DFT results

## hydroxylated α-Al2O3(0001), with 15.3 bridging OH per nm², band of the bend of OH bonded to two Al (the 2nd highest in wavenumber of 4 such; 2 modes per cell) at the reacting site before the step O-H* + O-MoF5* → (O)2MoF4* + HF (earlier: MoF6 binds at O-H and loses F as HF), 1.4 nm² cell
rev-vdW-DF2 results
remark: such values missed their lab check in r2SCAN+rVV10
intensity-weighted mean harmonic frequency: 844 cm⁻¹

## amorphous indium-gallium oxide (1:2 In:Ga), O atom (bonded to 1 In and 2 Ga; 3.06 Å from the defect) at interstitial H (charge -1; as a hydroxyl; nearest metals Ga at 2.3 Å, Ga at 2.5 Å, In at 2.7 Å, Ga at 2.9 Å and In at 3.1 Å)
r²SCAN results
remark: not checked against measurements; a learned potential made the glass; metals trap two of the electrons, and in HSE06 such forms are almost never as stable as charge +1; without the cell's charged background, about 0.2 eV higher per unit of positive charge; with the core hole its sign may differ
initial-state contribution to the O 1s binding energy shift from the average over O atoms in the defect-free film: 0.13 eV
O 1s binding energy shift without final-state effects, relative to the same atom in the absence of the defect: -0.29 eV

## the gas-phase dissociative ionization e⁻ + AsO2I → AsO2⁺ + I + 2 e⁻
r2SCAN-D4//ωB97X-D3(BJ) results
remark: not checked against measurements
thermochemical threshold at 0 K: 12.40 eV

## CH3C(CH)CH on the Si-terminated (110) surface of Mo3Si
rev-vdW-DF2 results
nearest surface Si distance from adsorbate C: 1.96 Å
nearest surface Mo distance from adsorbate C: 2.24 Å
C-H bond length of the adsorbed species: 1.10 Å
maximum C-C bond length within the adsorbate: 1.50 Å

## gas-phase DEA process e⁻ + Cd(OH) → Cd + OH⁻
B2GP-PLYP-D3(BJ)//ωB97X-D3(BJ) results
remark: not checked against measurements
thermochemical threshold at 0 K: -0.42 eV

## one bismuth atom on a free-standing graphene sheet with a single carbon vacancy, at the saddle point for penetration through the sheet
r2SCAN+rVV10 results
remark: the spin state depends on the k-mesh
μ_Bi (Hirshfeld): 0.36 μ_B
total magnetic moment: 1 μ_B

## gas-phase dissociative electron attachment e⁻ + ZrCpH → ZrH⁻ + Cp
PBE0-D3(BJ)//ωB97X-D3(BJ) results
remark: not checked against measurements
thermochemical threshold at 0 K: 4.01 eV

## dimerized Si(100)-(2×1) with one terminal Si-H bond per dimer atom, etch step (*Si)2(*SiH)Si(OCH3) + H2O(g) → (*Si)2Si(OCH3)(OH) + *SiH2 (H2O breaking the Si-Si dimer bond), simulation box with 1.18 nm² in-plane area
HSE06-D3(BJ)//r2SCAN+rVV10 with a ωB97M-V cluster correction results
remark: not checked against measurements
adsorption energy of the pre-reaction complex (negative if exothermic): -0.32 eV
reaction energy ΔEr (product relative to isolated reactants): -1.12 eV